DFT results

HISS run on Ca4AgAu3Pb8 (space group I-42m, no. 121) (remark: doubtful: it includes the strain energy of another functional's geometry) finished: energy of mixing from CaAgPb2 and CaAuPb2 in the P4/nmm structure = -2.157 meV/atom